Calculated properties

Formula & System & Theory & Remark & Result \\
\hline
ScSi(010) surface reaction cyclo[C(CH$_3$)(SiH$_2$)CHCHCHCH](ad) → cyclo[C(CH$_3$)(SiH)CHCHCHCH](ad) + H(ad) (Sc/Si-terminated, axis convention c < a < b) & - & optB88-vdW//rev-vdW-DF2 & not checked against measurements & reaction energy relative to isolated adsorbed species, without coadsorbate interactions -0.07 eV \\
F/Ge(100)-(2×1) with F-Ge-Ge-F dimers & etch step (*Ge)2GeF2 + H(g) → (*Ge)GeHF2 + *Ge• (H• breaking the Ge-Ge back bond; once the site has reacted with 1 F2), supercell cross-section 1.28 nm² & r2SCAN+rVV10 & not checked against measurements & ΔE$_{rxn}$ from isolated reactants to product -1.37 eV; ΔE$_r$ for the best of the sites examined (separated reactants to product) -1.44 eV \\